Task: estimate the HSE06 ΔSCF result for an O atom (bonded to 1 Al at 1.82 Å and 2 Hf at 2.07 to 2.17 Å; 1.6 Å from the defect's centre; 1.3 Å into the amorphous HfO2 from the interface) at an O vacancy (charge +1; spin moment 1 μB; 1.7 Å into the amorphous HfO2 from the interface) in a stack of amorphous HfO2/amorphous Al2O3 heterostructure (remark: atoms' shifts narrowly missed their lab check; one small model of the interface; the mean of any spin-split line; includes a wider rearrangement of the stack; the carrier is trapped on other atoms nearby).
Answer: core-level shift (CLS) of O 1s from its mean binding energy inside the pristine (defect-free) amorphous HfO2 0.35 eV